Computed values

According to optB88-vdW, CaZn2O3 in Immm has a transverse speed of sound in a polycrystal of 3.173 km/s and an elastic Debye temperature of 465.5 K.